[r²SCAN+rVV10//rev-vdW-DF2] Cp adsorbed on Rh(111) precovered with 9.9 O per nm², in-plane cell area 1.01 nm² (remark: the same calculation in rev-vdW-DF2 missed its lab check on clean surfaces; the search may have missed a lower arrangement of the layer; the slab's lower magnetic state isn't used): E_form using CH₄ gas and H₂ gas as references = 5.23 eV, weakening of adsorption relative to the clean surface (positive if weaker) = 1.21 eV
[rev-vdW-DF2] Ru(cyclo[C(C(CH3)2)CHCHC(CH3)CHCH])(chd) adsorbed on Ru(10-11), chd: 1,3-cyclohexadiene (remark: this method missed its lab check): formation energy referenced to solid Ru and gas-phase CH₄ and H₂ = 11.48 eV